According to LAK on r2SCAN geometries, a Ga atom (bonded to 4 O; 2.98 Å from the defect) at an O vacancy holding one H (charge +1; as H on metal; the missing O was bonded to 1 In and 2 Zn; nearest metals Zn at 2.0 Å, In at 2.1 Å, Zn at 2.3 Å, Ga at 2.8 Å and Ga at 3.0 Å) in amorphous InGaZnO4 (a-InGaZnO4) (remark: such values missed their lab check; a learned potential made the glass) has a quadrupole coupling C_Q of ⁷¹Ga of 15.0 MHz.